Calculated properties

Calculations on the (11-20) surface of In4AlSb5 in R3m (6.8 Å film) with DFT (PBEsol) yield an ionization potential of 4.68 eV. Calculations on an As1 Li1 Se2(010) slab in No. 9 (8.1 Å film) with DFT (PBEsol) yield an ionization potential of 5.32 eV. With DFT (PBE), we obtain for a sheet of Sc2Sb2Se3Te3 (remark: doubtful) an ionization potential of 5.32 eV. With DFT (r2SCAN), we obtain for an Ag2 S1(010) slab in No. 63 (10.4 Å film) an ionization potential of 6.08 eV. With DFT (PBE), we obtain for an ordered Ga0.6Al0.4As0.8Sb0.2(010) slab in No. 44 (4.1 Å film) an ionization potential of 4.93 eV. With PBEsol+U, we obtain for a Ge2 O6 Ti1(001) slab in No. 5 (5.8 Å film) an ionization potential of 7.25 eV. With PBE+D3(BJ), we obtain for the (11-20) surface of GaAlN2 in P3m1 (6.3 Å film) an ionization potential of 5.82 eV. Calculations on the (100) surface of ScB2N3 in C2/m (10.6 Å film) with DFT (PBE) yield an ionization potential of 4.35 eV. In the lab, HgTe (F-43m) shows an ionisation energy of 5.5 eV (photoelectric threshold). With HSEsol, we obtain for the (110) surface of HgTe in F-43m (7.1 Å film) an ionization potential of 5.47 eV. With r²SCAN+D3(BJ)-ATM, we obtain for a Br3 Cl3 Cs1 K1 Pt1(11-20) slab in No. 160 (7.5 Å film) an ionization potential of 6.94 eV. With DFT (LDA), we obtain for a two-dimensional crystal of Cl3 Mn1 in No. 153 (1 layer) (remark: not the ground state) an ionization potential of 6.89 eV. Calculations on a two-dimensional crystal of Hf1 S3 in No. 11 (1 layer) with r²SCAN+D3(BJ) yield an ionization potential of 6.21 eV.